SnHfO₄ (Cmmm), -0.75% biaxial strain in the (001) plane | PET-OMat-S (machine-learned potential) | V/N 12.6 Å³ per atom
Li₂NaF₃ (I4/mmm), -2% uniaxial strain along [001] | SevenNet-l3i5 (machine-learned potential) | V/N 10.2 Å³ per atom